Calculated properties

O(2×1)/Mo(110) with threefold-hollow adsorption at θ_O = 0.5, O atom (in C12H27HfO3; bonded to C and Hf; one of 3 alike) of reacted Hf(OtBu)4 (split into C12H27HfO3 (on O) and C4H9O (on Mo)), coverage 0.55 per nm² by r2SCAN+rVV10 (remark: other products may be lower) → bond distance R(O–C) 1.42 Å, bond distance R(O–Hf) 1.91 Å, z coordinate relative to the highest non-hydrogen atom of the slab without adsorbate 3.0 Å